Mg3WO6 (R-3); r2SCAN meta-GGA; volume per atom: 10.9 Å³/atom
GeS2 (P-4c2); r2SCAN+D4; calculated density: 3.09 g cm⁻³; E_hull (compound itself excluded from the hull): 51 meV atom⁻¹; vs experimental value: GeS2 (orthorhombic, Fdd2): density 2.94 g/cm³ (287 K)
Al4BiSb3 (I-42m); r2SCAN meta-GGA; shear modulus: 31 GPa; Young's modulus of elasticity: 78 GPa
NbMoPt6 (P4/mmm); r2SCAN+rVV10; volume per atom: 15.3 Å³/atom
Sc4Hf8Ta4C15 (P2/c); r2SCAN meta-GGA; computed band gap Eg: 0.00 eV
In3AlAs4 (I-42m); HSE06 hybrid DFT; computed minimum direct band gap: 0.95 eV; computed band gap in the presence of spin-orbit coupling: 0.83 eV; calculated density: 5.18 g cm⁻³; E_hull (compound itself excluded from the hull): 5 meV atom⁻¹
Ba4La2Fe3GaO12F2 (P4mm); r2SCAN+U; computed band gap Eg: 2.59 eV
calcite-type GaBO3, neutral oxygen vacancy; HSE06 hybrid DFT; total magnetic moment change ΔM upon vacancy formation: 0.00 μB
Tl7MoP8O16F16 (C2/m); r2SCAN+rVV10; bulk modulus B0: 22 GPa
MnPd8Cu2 (C2/m); r2SCAN meta-GGA; volume per atom: 14.3 Å³/atom
CuHgBeAlTe4 (Pc); r2SCAN+rVV10; calculated density: 6.15 g cm⁻³; E_hull (compound itself excluded from the hull): 9 meV atom⁻¹; cohesion energy: 3.16 eV atom⁻¹
Cs2NiTe3 (P21/m); HSE06 hybrid DFT; computed minimum direct band gap: 1.47 eV; computed band gap in the presence of spin-orbit coupling: 1.36 eV
Cs3Na2SnP3 (Cmce); r2SCAN+rVV10; bulk modulus B0: 23 GPa
GdRu15RhGe15 (R3); r2SCAN meta-GGA (remark: the magnetic order is undecided); total magnetic moment per atom: 0.23 Bohr magnetons per atom
ScCoSi (Pnma); r2SCAN meta-GGA; rms Fermi velocity: 1.69 10⁵ m/s
Sr2SnO4 (Pbam); r2SCAN+rVV10; total magnetic moment per atom: 0.00 Bohr magnetons per atom